First-principles data

Q: What does optB86b-vdW give for a (110) film of NiFe (about 9 Å thick ({100} on the underlying cubic axes), with Cu for the outermost Fe)?
A: The E_vac − E_F is 4.90 eV.

In the lab, the (001) surface of Cu (Fm-3m) shows a work function of 4.59 eV (fcc, single crystal, (001) face).
Q: What does GGA-PBE give for a (001) slab of Cu (9.1-Å-thick slab)?
A: The E_vac − E_F is 4.48 eV.

Task: estimate the GGA-PBEsol result for a (010) slab of NbTiO₄ in Pnc2 (4.7-Å-thick slab).
Answer: E_vac − E_F 4.40 eV

In the lab, Mo2N (phase not stated) shows a work function of 5.33 eV.
Q: What does LDA give for a (101̄1) slab of Mo₂N in R3̄m (9.8-Å-thick slab)?
A: The E_vac − E_F is 4.33 eV.

Task: estimate the GGA-PBE result for the (010) surface of Li2Au3Sn in C2/m (6.3 Å film).
Answer: E_vac − E_F 3.78 eV

Q: What does GGA-PBEsol give for a (112̄0) slab of RuZrN₂ in R3̄m (8.2-Å-thick slab)?
A: The E_vac − E_F is 4.04 eV.

Task: estimate the LAK result for a sheet of ordered TiS₀.₅TeSe₀.₅.
Answer: E_vac − E_F 4.85 eV

Task: estimate the r²SCAN result for the (11-20) surface of NiAs-type VP in P63/mmc (12.4 Å film).
Answer: E_vac − E_F 4.61 eV